Crystal & Symmetry & System & Functional & Remark & Density of states at the Fermi level [states/(eV atom)] \\
\hline
PtAl2 & Fm-3m, cubic & unsupported nanowire of diameter 0.94 nm with its axis along [100], made, 24 atoms per repeat, as Al16Pt8 & PBEsol + non-self-consistent spin-orbit coupling on rescaled r²SCAN geometries & - & 0.434 \\
RhSi & Pnma, orthorhombic & unsupported nanowire of diameter 0.84 nm with its axis along [001], made, 26 atoms per repeat, as Rh13Si13 & PBEsol + non-self-consistent spin-orbit coupling on rescaled r²SCAN geometries & partly reconstructed from the ideal cut & 0.739 \\
NiSi & Pnma, orthorhombic & randomly distributed substitutional Cl on Si sites, 6.2 per 100 lattice sites, or 12% of the Si sites & LDA on PBEsol geometries & - & 0.35 \\
Ta2N & P-3m1, trigonal & freestanding 1.47-nm-thick (0001)-oriented thin film, 9 atomic layers, both faces Ta-terminated and cut 1.26 Å above the next N layer & DFT-r2SCAN & - & 0.310 \\
AuAl2 & Fm-3m, cubic & freestanding 1.73-nm-thick (111)-oriented thin film, 15 atomic layers, both faces Al-terminated and cut 0.87 Å above the next Au layer & PBEsol + non-self-consistent spin-orbit coupling on rescaled r²SCAN geometries & - & 0.390 \\
Al2Sc & Fd-3m, cubic & random distribution of aluminum vacancies, 5.9 per 100 lattice sites, or 9% of the Al sites & DFT-PBEsol & - & 0.78 \\
IrSi & Pnma, orthorhombic & freestanding 1.25-nm-thick (101)-oriented thin film, 18 atomic layers, both faces Ir-terminated and cut 0.21 Å above the next Si layer & RPBE on rescaled r²SCAN geometries & functionals differ widely on its moments & 0.480 \\
OsSi & Pm-3m & free-standing 1.18 nm diameter [110] nanowire, 36 atoms per repeat, as Os18Si18 & PBEsol on rescaled r²SCAN geometries & functionals differ widely on its moments; its moments gain little, and may vanish with more k-points & 0.915 \\